Within one-shot HSE06 on r²SCAN+rVV10 orbitals and geometries, a slab model of the tetragonal ZrO2 (112) surface (P42/nmc, free-standing, 8 cation layers) (indices for (a, b, c) = (3.6, 3.6, 5.2) Å, 5 H2O(ads) per 37 Å² on each side) (remark: the same calculation in r2SCAN+rVV10 missed its lab check; the bare film is only metastable; it may have no barrier to the lower form; only metastable) is found to have an E_ads per H2O on the clean slab (negative if exothermic) of -0.947 eV.